Relaxed structures from a DFT study of Al on C's site next to Be on C's site in C (Fd-3m)

They can include metastable forms, forms that only their symmetry keeps from distorting, and reference structures, such as a clean host or a free molecule. Many lattices were held, and may come from another functional. Learned potentials proposed many of the starting structures, and made any amorphous part.

A supercell with the defect (1 Al, 1 Be and 214 C atoms, charge -1), relaxed in r2SCAN:
216
Lattice="0 0 10.6793 0 -10.6793 0 10.6793 0 0" pbc="T T T"
C 0.441 -10.228 0.441
C 4.006 -10.228 0.432
C 7.559 -10.225 0.442
C 2.226 -8.453 0.442
C 5.794 -8.46 0.442
C 9.347 -8.447 0.446
C 4.034 -6.704 0.444
C 7.572 -6.673 0.446
C 2.345 -4.96 0.379
C 5.792 -4.899 0.441
C 4.033 -3.112 0.401
C 7.566 -3.114 0.442
C 0.381 -2.994 0.38
C 2.228 -1.307 0.401
C 5.791 -1.334 0.432
C 9.315 -1.306 0.444
C 0.458 -6.659 0.457
C 9.36 -4.882 0.457
C 3.145 -2.195 1.211
C 3.115 -9.344 1.33
C 6.677 -9.342 1.331
C 10.231 -9.338 1.335
C 1.338 -7.562 1.338
C 4.912 -7.582 1.33
C 8.453 -7.566 1.339
C 3.156 -5.823 1.312
C 6.681 -5.788 1.335
C 4.899 -4.011 1.329
C 8.457 -4.002 1.337
C 6.675 -2.225 1.33
C 10.196 -2.183 1.312
C 1.329 -0.441 1.329
C 4.907 -0.433 1.32
C 8.437 -0.428 1.33
C 10.24 -5.779 1.364
Al 1.573 -3.766 1.573
C 2.218 -10.232 2.217
C 5.788 -10.231 2.219
C 9.329 -10.221 2.225
C 0.443 -8.454 2.226
C 4.008 -8.461 2.222
C 7.563 -8.456 2.225
C 2.227 -6.683 2.226
C 5.799 -6.691 2.225
C 9.338 -6.682 2.227
C 4.033 -4.938 2.227
C 7.566 -4.897 2.226
C 5.788 -3.122 2.217
C 9.337 -3.113 2.226
C 0.402 -1.307 2.227
C 4.02 -1.32 2.19
C 7.559 -1.332 2.222
C 0.381 -4.96 2.345
Be 2.704 -2.637 2.702
C 1.33 -9.344 3.115
C 4.894 -9.349 3.111
C 8.446 -9.341 3.115
C 3.115 -7.572 3.115
C 6.678 -7.573 3.115
C 10.23 -7.571 3.123
C 4.915 -5.81 3.112
C 8.448 -5.789 3.123
C 3.145 -4.128 3.145
C 6.675 -4.01 3.115
C 1.213 -2.194 3.145
C 4.904 -2.234 3.106
C 8.448 -2.225 3.115
C 3.106 -0.436 3.106
C 6.67 -0.446 3.111
C 10.209 -0.425 3.112
C 1.313 -5.823 3.157
C 10.196 -4.027 3.156
C 0.433 -10.228 4.005
C 4.002 -10.238 4.001
C 7.559 -10.235 4.004
C 2.223 -8.461 4.007
C 5.784 -8.461 4.004
C 9.339 -8.457 4.008
C 0.444 -6.705 4.033
C 4.008 -6.688 4.007
C 7.563 -6.681 4.008
C 2.228 -4.939 4.033
C 5.792 -4.907 4.005
C 9.315 -4.896 4.033
C 0.402 -3.112 4.032
C 4.02 -3.15 4.02
C 7.559 -3.117 4.007
C 2.19 -1.319 4.02
C 5.781 -1.338 4.001
C 9.332 -1.332 4.007
C 3.112 -9.349 4.894
C 6.672 -9.348 4.894
C 10.228 -9.343 4.899
C 1.33 -7.582 4.912
C 4.895 -7.573 4.895
C 8.453 -7.566 4.899
C 3.112 -5.81 4.915
C 6.676 -5.791 4.899
C 10.227 -5.792 4.908
C 1.329 -4.011 4.899
C 4.907 -4.019 4.907
C 8.437 -4.01 4.912
C 3.106 -2.233 4.904
C 6.67 -2.228 4.893
C 10.209 -2.227 4.915
C 4.89 -0.45 4.889
C 1.321 -0.432 4.907
C 8.446 -0.444 4.895
C 2.219 -10.231 5.788
C 5.782 -10.238 5.781
C 9.339 -10.234 5.785
C 0.443 -8.46 5.794
C 4.005 -8.46 5.783
C 7.563 -8.456 5.785
C 2.226 -6.691 5.798
C 5.785 -6.68 5.785
C 9.342 -6.677 5.794
C 0.441 -4.899 5.791
C 4.006 -4.907 5.791
C 7.559 -4.897 5.793
C 2.218 -3.122 5.787
C 5.788 -3.121 5.787
C 9.329 -3.114 5.798
C 0.433 -1.334 5.791
C 4.002 -1.338 5.78
C 7.559 -1.336 5.783
C 1.332 -9.342 6.676
C 4.894 -9.347 6.671
C 8.453 -9.343 6.676
C 3.116 -7.573 6.678
C 6.676 -7.566 6.676
C 10.233 -7.564 6.682
C 1.335 -5.788 6.68
C 4.899 -5.791 6.676
C 8.455 -5.786 6.682
C 3.115 -4.01 6.675
C 6.677 -4.008 6.676
C 10.231 -4.005 6.68
C 1.33 -2.224 6.675
C 4.894 -2.228 6.67
C 8.446 -2.224 6.678
C 3.112 -0.446 6.67
C 6.672 -0.446 6.671
C 10.228 -0.44 6.676
C 0.443 -10.225 7.559
C 4.005 -10.235 7.558
C 7.563 -10.233 7.562
C 2.225 -8.456 7.563
C 5.786 -8.456 7.562
C 9.344 -8.451 7.567
C 0.447 -6.673 7.571
C 4.009 -6.681 7.562
C 7.568 -6.675 7.568
C 2.226 -4.897 7.565
C 5.794 -4.897 7.559
C 9.347 -4.893 7.571
C 0.443 -3.113 7.565
C 4.008 -3.117 7.558
C 7.563 -3.114 7.562
C 2.223 -1.332 7.558
C 5.784 -1.335 7.558
C 9.339 -1.331 7.562
C 3.116 -9.341 8.446
C 3.123 -5.789 8.447
C 4.912 -4.009 8.437
C 3.115 -2.225 8.447
C 6.678 -2.224 8.446
C 10.23 -2.217 8.447
C 1.33 -0.427 8.437
C 4.895 -0.444 8.446
C 6.676 -9.343 8.452
C 10.233 -9.337 8.455
C 1.34 -7.566 8.453
C 4.899 -7.566 8.453
C 8.459 -7.56 8.458
C 6.682 -5.786 8.455
C 10.242 -5.777 8.466
C 1.338 -4.002 8.456
C 8.453 -4 8.453
C 8.453 -0.441 8.452
C 2.226 -10.221 9.328
C 5.785 -10.234 9.338
C 9.342 -10.225 9.341
C 4.009 -8.457 9.338
C 7.568 -8.451 9.344
C 0.447 -8.447 9.346
C 2.228 -6.682 9.337
C 5.794 -6.677 9.342
C 4.034 -4.896 9.314
C 7.572 -4.893 9.346
C 2.227 -3.113 9.336
C 5.799 -3.114 9.328
C 9.338 -3.112 9.337
C 0.444 -1.306 9.314
C 4.008 -1.332 9.331
C 7.563 -1.331 9.338
C 9.352 -6.667 9.351
C 0.458 -4.882 9.359
C 1.335 -9.338 10.231
C 4.899 -9.343 10.228
C 8.455 -9.337 10.233
C 3.123 -7.571 10.23
C 6.682 -7.564 10.233
C 10.242 -7.553 10.242
C 1.365 -5.779 10.24
C 4.908 -5.792 10.227
C 8.467 -5.777 10.242
C 3.156 -4.027 10.196
C 6.681 -4.005 10.231
C 10.24 -3.975 10.24
C 1.313 -2.182 10.195
C 4.915 -2.227 10.209
C 8.448 -2.217 10.23
C 3.112 -0.424 10.209
C 6.676 -0.44 10.228
C 10.227 -0.431 10.227

A supercell with the defect (1 Be and 215 C atoms, charge -2), relaxed in r2SCAN:
216
Lattice="0 0 10.6793 0 -10.6793 0 10.6793 0 0" pbc="T T T"
C 0.445 -10.235 0.445
C 4.005 -10.234 0.445
C 7.568 -10.238 0.446
C 5.798 -8.468 0.449
C 9.344 -8.455 0.445
C 2.228 -8.45 0.448
C 0.45 -6.672 0.447
C 4.064 -6.734 0.385
C 7.565 -6.675 0.445
C 5.78 -4.897 0.448
C 9.345 -4.895 0.444
C 2.166 -4.836 0.385
C 0.432 -3.102 0.449
C 4.002 -3.12 0.447
C 7.565 -3.114 0.445
C 2.225 -1.335 0.444
C 5.786 -1.335 0.445
C 9.341 -1.331 0.445
C 6.682 -9.352 1.332
C 10.227 -9.352 1.337
C 3.115 -9.341 1.335
C 4.902 -7.572 1.315
C 8.455 -7.564 1.335
Be 3.114 -5.784 1.335
C 6.672 -5.784 1.335
C 10.238 -5.785 1.335
C 1.327 -3.997 1.315
C 8.455 -4.005 1.335
C 3.115 -2.228 1.335
C 6.682 -2.217 1.337
C 10.227 -2.217 1.332
C 1.335 -0.445 1.335
C 4.895 -0.445 1.335
C 8.455 -0.445 1.335
C 1.327 -7.573 1.355
C 4.903 -3.997 1.355
C 2.225 -10.234 2.225
C 5.786 -10.235 2.224
C 9.341 -10.238 2.224
C 0.432 -8.468 2.221
C 7.565 -8.455 2.224
C 4.002 -8.45 2.222
C 5.78 -6.672 2.222
C 9.345 -6.675 2.225
C 0.451 -4.898 2.221
C 7.565 -4.895 2.225
C 2.228 -3.12 2.221
C 5.799 -3.101 2.22
C 9.345 -3.114 2.224
C 0.445 -1.335 2.224
C 4.005 -1.335 2.225
C 7.569 -1.331 2.224
C 2.166 -6.735 2.284
C 4.065 -4.836 2.284
C 1.333 -9.348 3.117
C 4.892 -9.341 3.112
C 8.454 -9.345 3.115
C 3.095 -7.573 3.123
C 6.672 -7.561 3.112
C 10.23 -7.567 3.117
C 1.327 -5.805 3.122
C 4.903 -5.765 3.123
C 8.455 -5.785 3.115
C 3.135 -3.997 3.122
C 6.679 -4.002 3.117
C 10.238 -4.008 3.111
C 1.338 -2.228 3.111
C 4.897 -2.221 3.117
C 8.456 -2.224 3.115
C 3.115 -0.445 3.114
C 6.675 -0.444 3.115
C 10.234 -0.446 3.115
C 0.445 -10.236 4.005
C 4.005 -10.235 4.005
C 7.564 -10.234 4.004
C 2.229 -8.468 4.018
C 5.783 -8.452 4.002
C 9.343 -8.455 4.005
C 0.432 -6.671 4.018
C 4.002 -6.672 3.999
C 7.565 -6.674 4.005
C 2.228 -4.898 3.999
C 5.799 -4.899 4.018
C 9.345 -4.895 4.005
C 0.448 -3.117 4.002
C 4.001 -3.102 4.018
C 7.567 -3.114 4.005
C 2.226 -1.335 4.005
C 5.786 -1.333 4.005
C 9.346 -1.336 4.004
C 3.112 -9.352 4.902
C 6.674 -9.343 4.893
C 10.234 -9.345 4.895
C 1.333 -7.567 4.898
C 4.892 -7.561 4.892
C 8.454 -7.565 4.895
C 3.115 -5.785 4.891
C 6.682 -5.782 4.902
C 10.227 -5.788 4.902
C 1.338 -4.008 4.891
C 4.897 -4.002 4.898
C 8.456 -4.004 4.895
C 3.118 -2.217 4.902
C 6.675 -2.225 4.895
C 10.236 -2.226 4.893
C 1.335 -0.446 4.895
C 4.895 -0.444 4.895
C 8.455 -0.445 4.894
C 2.226 -10.238 5.788
C 5.785 -10.234 5.784
C 9.345 -10.234 5.784
C 0.445 -8.455 5.786
C 4.005 -8.455 5.785
C 7.564 -8.454 5.784
C 2.225 -6.675 5.784
C 5.786 -6.674 5.785
C 9.341 -6.674 5.788
C 0.445 -4.895 5.784
C 4.005 -4.895 5.784
C 7.569 -4.895 5.788
C 2.226 -3.114 5.784
C 5.786 -3.114 5.786
C 9.346 -3.115 5.784
C 0.446 -1.336 5.784
C 4.004 -1.331 5.788
C 7.565 -1.335 5.784
C 1.335 -9.345 6.675
C 4.895 -9.345 6.673
C 8.455 -9.344 6.675
C 3.115 -7.564 6.674
C 6.675 -7.565 6.674
C 10.234 -7.565 6.676
C 1.335 -5.785 6.674
C 4.895 -5.785 6.675
C 8.455 -5.785 6.675
C 3.115 -4.005 6.674
C 6.675 -4.004 6.676
C 10.234 -4.004 6.673
C 1.335 -2.224 6.673
C 4.895 -2.224 6.676
C 8.455 -2.225 6.674
C 3.115 -0.445 6.675
C 6.675 -0.445 6.675
C 10.235 -0.445 6.674
C 0.446 -10.234 7.565
C 4.004 -10.238 7.561
C 7.565 -10.234 7.564
C 2.225 -8.455 7.564
C 5.785 -8.455 7.563
C 9.345 -8.454 7.565
C 0.445 -6.674 7.564
C 4.005 -6.675 7.564
C 7.568 -6.674 7.561
C 2.225 -4.895 7.564
C 5.786 -4.895 7.564
C 9.341 -4.896 7.561
C 0.445 -3.114 7.562
C 4.005 -3.114 7.564
C 7.564 -3.115 7.565
C 2.226 -1.331 7.561
C 5.785 -1.336 7.565
C 9.345 -1.335 7.564
C 3.118 -9.352 8.447
C 6.682 -5.787 8.447
C 10.227 -5.782 8.447
C 3.112 -2.217 8.447
C 6.675 -9.344 8.454
C 10.236 -9.343 8.456
C 1.338 -7.561 8.457
C 4.897 -7.567 8.451
C 8.456 -7.565 8.454
C 3.115 -5.784 8.457
C 1.333 -4.002 8.45
C 4.892 -4.008 8.457
C 8.454 -4.004 8.454
C 6.673 -2.226 8.456
C 10.234 -2.225 8.454
C 1.335 -0.444 8.454
C 4.895 -0.446 8.454
C 8.455 -0.445 8.455
C 2.225 -10.235 9.343
C 5.785 -10.236 9.344
C 9.345 -10.234 9.344
C 0.448 -8.452 9.346
C 4.001 -8.468 9.331
C 7.566 -8.455 9.344
C 2.228 -6.672 9.349
C 5.798 -6.67 9.331
C 9.344 -6.674 9.343
C 0.432 -4.899 9.33
C 4.002 -4.897 9.349
C 7.565 -4.895 9.343
C 2.229 -3.101 9.33
C 5.783 -3.117 9.346
C 9.343 -3.114 9.343
C 0.445 -1.333 9.343
C 4.005 -1.335 9.343
C 7.564 -1.336 9.344
C 1.338 -9.341 10.237
C 4.897 -9.348 10.232
C 8.456 -9.345 10.234
C 3.135 -7.572 10.227
C 6.678 -7.566 10.232
C 10.237 -7.561 10.237
C 1.327 -5.764 10.226
C 4.902 -5.804 10.227
C 8.455 -5.785 10.235
C 3.095 -3.996 10.226
C 6.672 -4.008 10.237
C 10.231 -4.002 10.232
C 1.333 -2.221 10.232
C 4.892 -2.228 10.237
C 8.454 -2.224 10.234
C 3.115 -0.445 10.235
C 6.675 -0.446 10.234
C 10.234 -0.444 10.234
